## MgPdGa (space group P-62m)
WC results
remark: doubtful: it includes the strain energy of another functional's geometry
formation energy from the elements: -0.59 eV atom⁻¹

## ScPO<sub>4</sub> (space group Cmcm)
r2SCAN meta-GGA results
formation energy from the elements: -3.15 eV atom⁻¹

## Cu2I4BrCl (space group Pm)
DFT (PBEsol) results
formation energy from the elements: -0.37 eV atom⁻¹

## Ir2PbGe (space group Pmc21)
PET-OMAD-S (machine-learned potential) results
formation energy from the elements: 0.09 eV atom⁻¹